DFT results

At the r2SCAN+rVV10 level, the reaction O-Zr(C5H5)(NMe2)2* + H2O → O-Zr(C5H5)(NMe2)(OH)* + HNMe2 (co-reactant's ligand exchange; following O-H* + ZrCp(NMe2)3 → O-Zr(C5H5)(NMe2)2* + HNMe2; the grafted Zr is bonded to two O and one OH of the surface) on hydroxylated monoclinic HfO2(001), with 7.6 bridging OH per nm² (1.06 nm² cell) shows a Hirshfeld partial charge of the reacting Zr at the TS of 0.96 e, a Hirshfeld partial charge of the reacting N at the TS of -0.24 e, a Hirshfeld partial charge of the reacting O at the TS of -0.22 e, a Hirshfeld partial charge of the reacting H at the TS of 0.11 e and a highest occupied level of the slab relative to the vacuum level after the reaction and removal of any gaseous product of -5.86 eV.